We ran HSEsol on the (0 1 0) surface plane of Sc₄BBrCl₄ in C2/m (5.3 Å film) and found that its calculated energy gap is 0.00 eV.
When the (0 1 0) surface plane of AlIn₃N₃P in Cm (10.7 Å film) is calculated with PBEsol, the surface energy per unit area is 1.13 J/m2.
When Pt substituting for Au in Sc3NiAu2 in P4/mmm (1 in 8) is calculated with PET-OMAD-S (machine-learned potential), the substitution energy E_sub is -0.75 eV.
We ran MACE-MPA-0 (machine-learned potential) on the (1 0 0) surface plane of AlAg₂BO₄ in I4̄ (7.2 Å film) and found that its surface energy per unit area is 1.09 J/m2.